When polar orthorhombic (Pca21) ZrO2 with Si on 6.25% of the cation sites ((111) film at -2% biaxial strain, one quasi-random Zr30Si2O64 cell) is calculated with r2SCAN+rVV10 (remark: not checked against measurements; the polar phase is strongly distorted), the mean optical permittivity is 4.92. We ran r²SCAN on O-deficient, Sr-doped monoclinic HfO2 (P21/c), 9.38% of cation sites holding Sr and 4.69% of O sites empty for charge neutrality (unstressed, disorder represented by a single Hf29Sr3O61 quasirandom cell) (remark: not checked against measurements) and found that its mean optical permittivity is 4.37. We ran r2SCAN+rVV10 on Y-doped tetragonal (P42/nmc) ZrO2 with Y on 12.5% of cation sites and compensating vacancies on 3.12% of O sites (polar-phase (111) in-plane lattice, ε∥ = -2%, this phase in its lowest-energy epitaxial orientation, single quasirandom Zr28Y4O62 supercell) (remark: not checked against measurements) and found that its mean optical permittivity is 4.94. When tetragonal (P42/nmc) ZrO2 doped with La on 6.25% of the cation sites, with compensating vacancies on 1.56% and uncompensated vacancies on 3.12% of the O sites (unstressed, disorder represented by a single Zr30La2O61 quasirandom cell) is calculated with r2SCAN+rVV10 (remark: not checked against measurements), the mean optical permittivity is 5.51. When Ga-doped tetragonal (P42/nmc) ZrO2 with Ga on 12.5% of cation sites and compensating vacancies on 3.12% of O sites (polar-phase (001) in-plane lattice, ε∥ = -2%, this phase in its lowest-energy epitaxial orientation, single quasirandom Zr28Ga4O62 supercell) is calculated with LDA (remark: not checked against measurements; the tetragonal cell is distorted, and is tetragonal only on average), the mean optical permittivity is 5.38. When Pb-doped tetragonal (P42/nmc) HfO2 with Pb on 6.25% of cation sites and compensating vacancies on 3.12% of O sites (unstressed, disorder represented by a single Hf30Pb2O62 quasirandom cell) is calculated with GGA-PBEsol (remark: not checked against measurements; the tetragonal cell is distorted, and is tetragonal only on average), the mean optical permittivity is 5.23. When monoclinic (P21/c) ZrO2 with Pb on 6.25% of the cation sites and compensating vacancies on 3.12% of the O sites (stress-free, one quasi-random Zr30Pb2O62 cell) is calculated with HSE (remark: not checked against measurements), the mean optical permittivity is 4.63. We ran GGA-PBEsol on P21/c monoclinic HfO2 with 6.25% Gd and 6.25% Sc cation-site substitution and 3.12% compensating O-site vacancies (unstressed, disorder represented by a single Hf28Gd2Sc2O62 quasirandom cell) (remark: not checked against measurements) and found that its mean optical permittivity is 4.84. We ran r2SCAN+rVV10 on polar Pca2₁ Hf0.5Zr0.5O2 containing Er on 6.25% of cation sites together with compensating O-site vacancies on 1.56% of O sites (unstressed, disorder represented by a single Hf15Zr15Er2O63 quasirandom cell) (remark: not checked against measurements) and found that its mean optical permittivity is 4.83. We ran r²SCAN on tetragonal (P42/nmc) ZrO2 with Lu on 6.25% of the cation sites and Ta on 6.25% of the cation sites (stress-free, one quasi-random Zr28Lu2Ta2O64 cell) (remark: not checked against measurements) and found that its mean optical permittivity is 5.04. When tetragonal (P42/nmc) ZrO2 co-doped with Al on 3.12% and Gd on 3.12% of the cation sites, with compensating vacancies on 1.56% of the O sites (unstressed, disorder represented by a single Zr30AlGdO63 quasirandom cell) is calculated with GGA-PBEsol (remark: not checked against measurements), the mean optical permittivity is 5.47. When Hf0.5Zr0.5O2 in the tetragonal P42/nmc phase with 6.25% tin substitution on the cation sublattice (polar-phase (001) in-plane lattice, ε∥ = 0%, this phase in its lowest-energy epitaxial orientation, single quasirandom Hf15Zr15Sn2O64 supercell) is calculated with r2SCAN+rVV10 (remark: not checked against measurements), the mean optical permittivity is 4.87.